Q: What does r2SCAN meta-GGA give for intermetallic La5InGa2 in No. 140?
A: The DOS(E_F) is 0.96 per eV per atom.

Q: What does r2SCAN meta-GGA give for Sr2RuGaN in P4/mmm?
A: The DOS(E_F) is 0.40 per eV per atom.

Task: estimate the r2SCAN meta-GGA result for intermetallic NdNiGa4 in No. 63.
Answer: DOS(E_F) 0.32 per eV per atom

Q: What does r2SCAN meta-GGA give for intermetallic NbNiAl in No. 107?
A: The DOS(E_F) is 0.54 per eV per atom.

Task: estimate the r2SCAN meta-GGA result for intermetallic Hf3TcRu2 in No. 123.
Answer: DOS(E_F) 0.33 per eV per atom

Q: What does r2SCAN meta-GGA give for intermetallic CaTaRh2 in No. 123?
A: The DOS(E_F) is 0.68 per eV per atom.

Q: What does r²SCAN+rVV10 give for Hg5Te4S in R3m?
A: The DOS(E_F) is 0.024 per eV per atom.

Task: estimate the r2SCAN meta-GGA result for intermetallic Mg8Pt2In in No. 12.
Answer: DOS(E_F) 0.32 per eV per atom

Task: estimate the r²SCAN+rVV10 result for PdPtTe3 in R-3.
Answer: DOS(E_F) 0.43 per eV per atom

Q: What does r2SCAN meta-GGA give for intermetallic La2Rh7 in No. 194?
A: The DOS(E_F) is 0.96 per eV per atom.

Task: estimate the r2SCAN meta-GGA result for ScPdSb in P63mc.
Answer: DOS(E_F) 0.12 per eV per atom

Task: estimate the r2SCAN meta-GGA result for intermetallic Pd11In5 in No. 10.
Answer: DOS(E_F) 0.23 per eV per atom

Q: What does r2SCAN meta-GGA give for strontium gold nitride (Sr4AuN) in No. 88?
A: The DOS(E_F) is 0.38 per eV per atom.

Task: estimate the r²SCAN+rVV10 result for hafnium niobium selenide (HfNb2Se6) in No. 12.
Answer: DOS(E_F) 0.30 per eV per atom

Task: estimate the r2SCAN meta-GGA result for SrYIrO6 in P-31c.
Answer: DOS(E_F) 0.50 per eV per atom

Task: estimate the r2SCAN meta-GGA result for zirconium aluminum antimonide (Zr5Al2Sb) in No. 140.
Answer: DOS(E_F) 0.97 per eV per atom